Simulation summary

crystal & symmetry & system & theory & remark & result \\
\hline
Fe$_5$Pt$_4$Ni & Pmmm, #47 & - & DFT-PBEsol & - & theoretical energy gap 0.00 eV \\
Ba$_2$Pt$_3$AgSn$_4$ & P-4m2, #115 & neutral V$_{\mathrm{Sn}}$ (site 3 of 3), 30-atom supercell, elemental reference states & DFT-PBEsol & - & defect formation enthalpy ΔH$_f$ 1.87 eV \\
Cd$_3$Hg$_2$Se$_2$S$_3$ & Imm2, #44 & - & DFT-PBEsol & - & ΔE$_f$ -0.42 eV atom⁻¹ \\
BaPtAs$_2$O$_8$ & C2/m, #12 & Bi$_{\mathrm{As}}$, on 1 of 6 sublattice sites & DFT (LDA) & doubtful: it includes the strain energy of another functional's geometry & substitution energy 2.56 eV \\